DFT results

| crystal | space group | theory | result |
|---|---|---|---|
| HfPdPtGa | F-43m, no. 216 | DFT-r2SCAN | electrons per atom (filled shells, Ga 4s) 1.2; band centre from the Fermi level (filled shells, Ga 4s) -7.38 eV; electrons per atom (filled shells, Ga 4p) 2.5; band centre from the Fermi level (filled shells, Ga 4p) -3.83 eV |
| alpha-AgCuPO4 | - | DFT-r2SCAN | electrons per atom (filled shells, Ag 4d) 9.9; band centre from the valence band top (filled shells, Ag 4d) -1.43 eV; electrons per atom (filled shells, Cu 3d) 9.2; band centre from the valence band top (filled shells, Cu 3d) -2.45 eV; electrons per atom (filled shells, P 3p) 1.1; band centre from the valence band top (filled shells, P 3p) -6.22 eV |